bare W(110) versus amorphous Si3N4 with 4.3 NH2 and 4.3 NH per nm², initial uptake of MoCl5 after the inhibitor trimethoxy(phenyl)silane (100 Pa; a full layer wherever it stays), precursor at 10 Pa | transition-state theory on optB88-vdW//r²SCAN+rVV10 (no better than guessing on published processes) (remark: r2SCAN+rVV10 missed its lab check on sticking probabilities; first steps on ideal surfaces, not a film's selectivity; one patch of a glass that a learned potential made; the slab has a lower form; this approach missed its lab check on selectivity; uptake on Si3N4 may be too high; uptake on W(110) may be too high) | decadic logarithm of the uptake rate ratio r(W(110))/r(Si3N4) at 250 °C 0.0 | decadic logarithm of the uptake rate ratio r(W(110))/r(Si3N4) at 400 °C 0.0 | decadic logarithm of the uptake rate ratio r(W(110))/r(Si3N4) at 550 °C 0.4